First-principles data

* GeSb2Se2Te2 (R-3m), (10-11) surface, 3.5 Å thick film: r2SCAN surface energy per unit area 0.3 J/m²
* WC-type MoN (P-6m2), (11-20) surface, 4.3 Å film: PET-OMat-S (machine-learned potential) surface energy per unit area 1.9 J/m²
* GaAl3PAs3 (Cm), (010) surface, 10.0 Å film: PBE+D3(BJ) (remark: doubtful: it includes the strain energy of another functional's geometry) surface energy per unit area 1.0 J/m²
* MoNiSi (F-43m), (110) surface, 5.9 Å film: r2SCAN (remark: doubtful: it includes the strain energy of another functional's geometry) surface energy per unit area 1.9 J/m²
* WMoN2 (P3m1), (11-20) surface, 7.3 Å thick film: PBE (remark: doubtful: it includes the strain energy of another functional's geometry) surface energy per unit area 1.3 J/m²
* MoCrSi2 (P21), (001) surface, 4.7 Å film: RPBE (remark: doubtful: it includes the strain energy of another functional's geometry) surface energy per unit area 2.1 J/m²
* layered LiCoO2 (R-3m), (11-20) surface, 8.5 Å film: PBE surface energy per unit area 2.1 J/m²
* PtAs (P63/mmc), (11-20) surface, 7.8 Å thick film: PET-MAD-S 1.6 (machine-learned potential) surface energy per unit area 0.7 J/m²
* Zr2NbCN2 (Imm2), (010) surface, 4.5 Å film: r2SCAN surface energy per unit area 1.6 J/m²
* RbNaLi2O2 (Pmn21), (100) surface, 3.4 Å thick film: PBEsol surface energy per unit area 0.4 J/m²
* tetragonal SnF2, (001) surface, 6.1 Å thick film: LDA (remark: doubtful: it includes the strain energy of another functional's geometry) surface energy per unit area 0.5 J/m²
* delta-HfN, (001) surface, 18.2 Å thick film: RPBE (remark: doubtful: it includes the strain energy of another functional's geometry) surface energy per unit area 1.3 J/m²
* Co4HfZrSi4 (C2/m), (010) surface, 3.7 Å thick film: PBE surface energy per unit area 2.3 J/m²
* MnP-type PdSi, (100) surface, 8.3 Å thick film: PBE (remark: doubtful: it includes the strain energy of another functional's geometry) surface energy per unit area 1.5 J/m²
* Al3Ag (Pm-3m), (111) surface, 14.1 Å film: WC (remark: doubtful: it includes the strain energy of another functional's geometry) surface energy per unit area 0.8 J/m²
* TaNbN (P4/nmm), (100) surface, 7.8 Å thick film: PBEsol surface energy per unit area 2.7 J/m²
* B2 SiRu, (110) surface, 8.2 Å thick film: revPBE (remark: doubtful: it includes the strain energy of another functional's geometry) surface energy per unit area 1.5 J/m²
* Pb3Sn (P63/mmc), (0001) surface, 11.3 Å thick film: PBEsol surface energy per unit area 0.4 J/m²
* SnO2 (P42/nmc), (100) surface, 14.4 Å thick film: rigid-ion Morse (force field) surface energy per unit area 1.8 J/m²
* HfZr3 (P63/mmc), (0001) surface, 10.2 Å thick film: LDA (remark: doubtful: it includes the strain energy of another functional's geometry) surface energy per unit area 1.9 J/m²
* Ba4In2S5Te2 (P4/mbm), (100) surface, 12.7 Å thick film: PBE surface energy per unit area 0.4 J/m²
* GeSiO4 (P21), (001) surface, 14.3 Å thick film: PBE surface energy per unit area 1.4 J/m²
* MgGeO3 (C2/m), (001) surface, 5.7 Å thick film: rigid-ion Morse (force field) surface energy per unit area 1.1 J/m²
* GaAl2P3 (Imm2), (010) surface, 11.6 Å thick film: PET-OMat-S (machine-learned potential) surface energy per unit area 0.9 J/m²